| formula | space group | system | theory | result |
|---|---|---|---|---|
| Sn2CaSe3 | Immm, no. 71 | - | hybrid DFT (HSE06) | lowest optical phonon at the zone centre (negative if imaginary) -41.99 cm⁻¹ |
| CdNi6Nb | P4/mmm, no. 123 | - | N12 | density of states within about 0.2 eV of the Fermi level 0.773 states/eV per atom |
| double perovskite InNaRb2F6 | - | - | DFT-PBEsol | formation energy -2.8 eV/atom |
| NiRu2Y3 | P4/mmm, no. 123 | (110) plane strained biaxially by +2% | DFT (r2SCAN) | lowest optical phonon at the zone centre (negative if imaginary) 60.85 cm⁻¹ |
| ordered TiPtSi0.75Ge0.25 | P-43m, no. 215 | - | DFT-PBEsol | electron effective mass 0.53 m_e |
| ordered In2S0.5Se0.5 | C2/m, no. 12 | +2% biaxial (001) strain at constant perpendicular cell length | DFT (r2SCAN) | density of states within about 0.2 eV of the Fermi level 0.262 states/eV per atom; energy relative to the unstrained cell 4.186 meV/atom; mean in-plane stress, positive in tension 1.138 GPa |
| AuPtTi6 | Pm-3, no. 200 | - | DFT (r2SCAN) | volume 16 Å³/atom |
| ordered Ta0.5Nb0.5WC | Pm, no. 6 | - | r²SCAN+rVV10 | formation energy -0.4 eV/atom |
| ordered Hg0.25Zn0.75S0.5Te0.5 | R3m, no. 160 | - | Stillinger-Weber (force field) | lowest optical phonon at the zone centre (negative if imaginary) 36.43 cm⁻¹ |
| SnZnLi2Se2Te2 | C2, no. 5 | - | DFT (r2SCAN) | mean distance from the Zn site to its 4 nearest neighbours 2.574 Å |
| barium hexafluorostannate | Fm-3m, no. 225 | +1.6% biaxial (001) strain at constant perpendicular cell length | DFT (r2SCAN) | calculated band gap 6.6 eV |
| gadolinium orthogallate | R-3c, no. 167 | - | r²SCANh | calculated band gap 5.7 eV |
| Y2AsBi | P4/nmm | - | DFT (r2SCAN) | density of states within about 0.2 eV of the Fermi level 0.186 states/eV per atom |
| InGa4P4Sb | R3m | - | DFT (r2SCAN) | lattice constant a 4.013 Å; lattice constant c 49.33 Å; density 4.628 g/cm³; mean distance to the nearest neighbour 2.392 Å |
| ordered Mg0.25Cd0.25Zn0.5Te0.5Se0.5 | C2, no. 5 | - | DFT-PBEsol | formation energy -0.6 eV/atom |
| zinc-blende cadmium monosulfide | F-43m, no. 216 | +2% strain along the [110] axis, no transverse cell relaxation | DFT (r2SCAN) | energy relative to the unstrained cell 2.372 meV/atom; uniaxial stress, positive in tension 1.761 GPa |